Computed values

rev-vdW-DF2//r2SCAN+rVV10 predicts that the reaction Ru(EtCp)2 → C14H17Ru* + H* (by C-H scission; Ru(EtCp)2 = bis(ethylcyclopentadienyl)ruthenium) at a full inhibitor layer of acetic acid (bound by AcOH → C2H3O2* + ½ H2; 7.6 per nm²), less one molecule per cell, on bare ruthenium(0001) (1.57 nm² surface unit cell) (remark: not checked against measurements) has a transition-state energy relative to the separated reactants of 0.81 eV, an energy barrier with respect to the adsorbed state of 1.33 eV, an increase in TS energy caused by the inhibitor, relative to the uninhibited surface, each at its best site of 2.64 eV and a reaction energy to the adsorbed products, relative to the separated reactants of 0.27 eV.
r2SCAN with semicore states gives an O atom (bonded to 3 In at 2.07 to 2.13 Å) in amorphous In-Ga-Zn oxide (In:Ga:Zn = 1:1:2) (defect-free, quenched sample 2) (remark: such values missed their lab check; a learned potential made the glass) a ¹⁷O QCC (C_Q) of 2.70 MHz.
RPBE gives a single Sb adatom on Cu(100) (remark: the same calculation in r2SCAN+rVV10 missed its lab check on barriers) an activation energy for adatom hopping along the easiest direction of 0.632 eV and an E_exch, barrier for swapping with a top-layer atom of 0.830 eV.
r2SCAN-D4//ωB97X-D3(BJ) predicts that the gas-phase dissociative electron attachment e⁻ + CH3C≡CH → C2H⁻ + CH3 (parent molecule: propyne) (remark: not checked against measurements) has a 0 K thermochemical limit for the reaction of 2.32 eV.